Simulation summary

ScNiCu4 in F-43m was studied in DFT-r2SCAN, where its states at the Fermi level per eV per atom of its element (Sc 3d) equals 1.43, its states at the Fermi level per eV per atom of its element (Ni 3d) equals 0.52 and its states at the Fermi level per eV per atom of its element (Cu 3d) equals 0.21.